Cu2IBr in I-42d, No. 122 by r2SCAN+rVV10 → copper electric field gradient (V_zz) -0.181 ×10²¹ V/m², copper electric field gradient (EFG) asymmetry parameter 0.83, magnitude of C_Q(Cu) 0.961 MHz, highest nuclear quadrupole resonance frequency of copper 0.533 MHz, iodine electric field gradient (V_zz) -2.25 ×10²¹ V/m², iodine electric field gradient (EFG) asymmetry parameter 0.00